| formula | symmetry | case | theory | remark | result | measured |
|---|---|---|---|---|---|---|
| rhombohedral Bi$_2$InSe$_4$ | R$\bar{3}$m, rhombohedral | (0001) slab | r2SCAN+rVV10 | - | surface energy γ 0.16 J m-2 | - |
| tetragonal ordered BaZr$_{0.75}$Ti$_{0.25}$O$_3$ | P4/mmm, tetragonal | - | HSE06 (on a learned potential's structures, which DFT didn't relax again where its forces were small, with any size correction from that potential's own relaxations, and in HSE06's lattice) | here with no correction for the supercell's size | V_O hopping barrier E$_{mig}$ for the easiest percolating pathway at the HSE06 level 0.54 eV | - |
| hexagonal ordered MnSb$_{0.25}$As$_{0.75}$ | P$\bar{6}$m2, hexagonal | - | DFT (r2SCAN) | - | lowest E$_f$ (antisite pair) -0.13 eV | - |
| tetragonal HfPd$_7$P$_2$ | I4/mmm, tetragonal | - | DFT (r2SCAN) | - | net magnetic moment μ 0.00 Bohr magnetons per atom | - |
| tetragonal Nb$_5$Te$_4$ | I4/m, tetragonal | - | DFT (LDA) | - | net magnetic moment μ 0.00 Bohr magnetons per atom | - |
| AlSb | - | - | QSGW | - | calculated band-gap energy 2.22 eV | band gap = 1.58 eV (indirect) |
| rhombohedral Ag$_3$BO$_3$ | R$\bar{3}$c, rhombohedral | - | DFT (r2SCAN) | - | E$_f$ -1.03 eV atom⁻¹ | - |
| orthorhombic KMg$_5$Pt$_2$ | Immm, orthorhombic | - | r2SCAN+rVV10 | - | E$_f$ -0.42 eV atom⁻¹ | - |
| Y2Hf2N3 | R-3m | - | r2SCAN+rVV10 | the magnetic order is undecided | net magnetic moment μ 0.00 Bohr magnetons per atom | - |
| 2H-LiTaS$_2$ | - | - | DFT (r2SCAN) | - | calculated band-gap energy 0.87 eV | - |
| hexagonal Zr$_2$RuGa$_3$ | P6$_3$/mmc, hexagonal | - | DFT (r2SCAN) | - | average energy of a set of vacancies 1.63 eV | - |
| CaGeO$_3$ wollastonite | - | - | HSE06 with spin-orbit coupling | - | minimum direct gap minus fundamental gap from HSE06 with spin-orbit coupling 0.13 eV; spin–orbit lowering of the HSE06 gap E$_g$ 0.00 eV | - |
| monoclinic Na$_2$AsS$_3$ | C2/m, monoclinic | neutral Vac$_\text{S}$ center, S-rich chemical potentials | DFT (r2SCAN) | - | formation energy 0.70 eV | - |
| tetragonal TiNiCu | I4mm, tetragonal | - | DFT (r2SCAN) | - | net magnetic moment μ 0.00 Bohr magnetons per atom | - |
| cubic Mg$_{32}$Si$_{15}$Bi | Im$\bar{3}$m, cubic | - | r2SCANh | - | E$_f$ -0.20 eV atom⁻¹ | - |
| orthorhombic InS | Pnnm, orthorhombic | neutral Vac$_\text{In}$ center, In-rich chemical potentials | DFT (r2SCAN) | - | formation energy 3.92 eV | - |
| YCoO3 | Pnma | (112) surface, on: cation | r2SCAN+U | with the NH3 split | adsorption energy of NH$_3$ at a cation site -1.36 eV | - |
| rhombohedral CdGaSbTe | R3m, rhombohedral | start: HSE06 | G0W0 from HSE06 | - | minimum direct G0W0 band gap (HSE06 starting point) 0.80 eV; smallest vertical gap relative to the band gap E$_g$, both from HSE06-based G₀W₀ 0.00 eV | - |
| monoclinic SrCaCrNbO$_6$ | Pc, monoclinic | - | hybrid DFT (HSE06) | - | calculated band-gap energy 3.90 eV | - |
| PdBi | P63/mmc | - | DFT (r2SCAN) | - | B$_0$ 100 GPa | - |
| TiSn2O4 | P42/mbc | (100) surface | DFT (r2SCAN) | - | surface energy γ 0.29 J m-2 | - |
| B2 ScAl | - | - | r2SCAN+rVV10 | - | E$_f$ -0.48 eV atom⁻¹ | - |
| tetragonal WMn$_2$Ni$_9$ | P4/mmm, tetragonal | - | DFT (r2SCAN) | the magnetic order is undecided | largest atomic magnetic moment 3.56 μ_B; magnetic energy difference ΔE = E$_{other}$ − E$_{FM}$ (lowest-energy other order) -2 meV per magnetic atom | - |
| rhombohedral BiCd$_2$SbO$_6$ | R3, rhombohedral | - | DFT (r2SCAN) | - | E$_f$ -1.40 eV atom⁻¹ | - |